Simulation summary

Q: What does PBEsol+D3 give for GaAl3P2As2 (space group Amm2)?
A: The calculated band gap Eg is 1.1 eV.

Q: What does HSE06 give for Sr2Bi2O2Se3 (space group C2/m, no. 12) ((001) in-plane biaxial strain of +3%, no out-of-plane cell relaxation)?
A: The calculated band gap Eg is 1.7 eV.